DFT (r2SCAN) run on Ti5In [P-62m], -1% biaxial strain in the (0001) plane finished: density of states within about 0.2 eV of the Fermi level = 0.820 states/eV per atom, energy relative to the unstrained cell = 2.762 meV/atom, mean in-plane stress, positive in tension = -2.470 GPa
DFT-PBEsol run on TiCuIn [P63/mmc] finished: density of states within about 0.2 eV of the Fermi level = 0.895 states/eV per atom, shear modulus (Hill average) = 57.64 GPa, Young's modulus (Hill average) = 149.2 GPa, elastic constant C11 = 212.0 GPa, elastic constant C12 = 107.1 GPa, elastic constant C13 = 69.36 GPa